{"compound": "bilayer of a-Al2O3 on top of a-InGa3Zn2O8", "system": "O atom (bonded to 1 H at 0.98 Å, 1 Al at 1.84 Å and 1 Ga at 1.88 Å; bonded to the added H; 0.2 Å into the amorphous InGa3Zn2O8 from the interface) at an O vacancy with added 2 H (charge +4; 0.7 Å into the amorphous InGa3Zn2O8 from the interface) in a stack", "method": "PBEsol ΔSCF on HSE06 geometries", "remark": "atoms' shifts narrowly missed their lab check; one small model of the interface; includes a wider rearrangement of the stack; the passivant doesn't stay bonded at the defect", "ΔBE(O 1s) vs. the interior mean of defect-free amorphous InGa3Zn2O8 [eV]": 2.27, "initial-state (IS) core-level shift ΔE_IS of O 1s, with the mean binding energy inside the defect-free amorphous InGa3Zn2O8 taken as zero [eV]": 1.18, "screening contribution to the O 1s binding-energy shift with respect to the average inside the a-InGa3Zn2O8 without the defect [eV]": 1.09}
{"compound": "aluminum nitride (AlN)", "system": "O-on-N substitution (O_N), charge -1, atom: O with 3 Al at 1.74 to 1.83 Å, part of the defect", "method": "r2SCAN ΔSCF", "remark": "such values missed their lab check", "O 1s binding energy minus that of oxygen substituting for nitrogen in charge state +1 [eV]": -3.47, "initial-state contribution to the O 1s core-level shift relative to substitutional O on the N site in charge state +1 [eV]": -3.43, "O 1s XPS shift due to final-state effects (referenced to oxygen substituting for nitrogen in the +1 charge state) [eV]": -0.04}
{"compound": "monoclinic ZrO2", "space_group": "P21/c", "system": "Ru on Zr's site, charge -2, atom: O with 3 Zr at 2.07 to 2.13 Å, 2.9 Å from the defect", "method": "r2SCAN ΔSCF", "remark": "such values missed their lab check", "O 1s binding energy shift with respect to the corresponding site in the pristine bulk [eV]": -1.00, "O 1s XPS chemical shift vs. the mean of all oxygen sites in the defect-free crystal [eV]": -0.78, "O 1s initial-state CLS vs. the equivalent site in defect-free bulk [eV]": -0.94, "ΔE_B(O 1s) due to final-state effects (vs. the same site in the pristine host) [eV]": -0.06}
{"compound": "InGaZnO4", "space_group": "P2/m", "system": "vacancy of Ga next to a vacancy of O, Ga and Zn ordered in rows, charge -1, on the O site with 2 Ga at 1.88 to 2.15 Å and 2 Zn at 1.97 Å, atom: O with 1 Ga at 1.79 Å and 2 Zn at 1.88 to 2.02 Å, 2.2 Å from the defect", "method": "PBEsol ΔSCF on r2SCAN geometries", "remark": "such values missed their lab check", "O 1s binding energy shift with respect to the corresponding site in the pristine bulk [eV]": -1.55, "O 1s XPS chemical shift vs. the mean of all oxygen sites in the defect-free crystal [eV]": -1.28}
{"compound": "clean InP(110) surface", "system": "O atom (bonded to P and 2 In of the surface) of reacted O3 (split into 3 × O (on In and P)), adsorption density 0.68 nm⁻²", "method": "HSE06 ΔSCF on r2SCAN+rVV10 geometries", "remark": "not checked against measurements; other products may be lower", "O 1s CLS vs. O-bonded O in gas-phase O3 [eV]": -6.13}
{"compound": "adsorbate-free Ru(0001)", "system": "O atom (in C9H10O3Ru; bonded to C, and to Ru of the surface) of reacted tricarbonyl(2,3-dimethylbutadiene)ruthenium (split into C8H10O2Ru (on Ru) and CO (on Ru)), adsorption density 0.99 nm⁻²", "method": "PBEsol ΔSCF on r2SCAN+rVV10 geometries", "remark": "not checked against measurements; other products may be lower", "vacuum-referenced O 1s BE shift (WF of the adsorbate-free surface added) from O bound to C in Ru(DMBD)(CO)3 vapor [eV]": -3.23}
{"compound": "SiO2 on Si(001) (model 4)", "system": "O atom (bonded to 2 Si at 1.62 to 1.66 Å with an angle of 132°; 3.5 Å from the defect's centre; 1.2 Å into the amorphous SiO2 from the interface) at a Si dangling bond (backed by three Si, a model of the Pb1 centre) (charge -1; 0.5 Å into the Si from the interface) in a stack", "method": "PBEsol ΔSCF on HSE06 geometries", "remark": "atoms' shifts narrowly missed their lab check; one small model of the interface", "ΔBE(O 1s) vs. the interior mean of defect-free amorphous SiO2 [eV]": -1.25, "initial-state (IS) core-level shift ΔE_IS of O 1s, with the mean binding energy inside the defect-free amorphous SiO2 taken as zero [eV]": -0.48, "screening contribution to the O 1s binding-energy shift with respect to the average inside the a-SiO2 without the defect [eV]": -0.77}
{"compound": "α-cristobalite SiO2(101) slab with single (Q3) silanols at a coverage of 4.9 nm⁻²", "system": "O atom (in BCl3HHfO2; bonded to H, B and Hf) of the adsorbed product of the step B-O-H* + HfCl4 → B-O-HfCl3* + HCl (earlier: BCl3 binds at O-H and loses Cl as HCl, then H2O replaces the grafted group's Cl with OH, releasing HCl (twice)), adsorption density 0.61 nm⁻²", "method": "r2SCAN ΔSCF on r2SCAN+rVV10 geometries", "remark": "not checked against measurements; the product may have lower forms", "oxygen 1s core-electron binding energy shift (ΔCEBE) from O bonded to 2 H in gaseous H2O [eV]": -0.42, "initial-state O 1s chemical shift referenced to O bonded to 2 H atoms in the free H2O molecule [eV]": 1.71, "screening contribution to the O 1s binding energy shift with respect to O bound to 2 H atoms in gaseous H2O [eV]": -2.13}